{"compound": "Fr2LiTaS4", "space_group": "Fddd, no. 70", "method": "r²SCAN+rVV10", "volume [Å³ per atom]": 32.3}